Calculated properties

formula & system & theory & remark & nuclear quadrupole interaction constant C_Q(¹¹⁵In) [MHz] \\
\hline
amorphous phase of InGaZnO$_{4}$ (270 K/ps quench) & In atom (bonded to 5 O at 2.10 to 2.30 Å), sample 5, generated by quenching, no defect introduced & r²SCAN with semicore states & such values missed their lab check, which had only other elements; a learned potential made the glass & 223 \\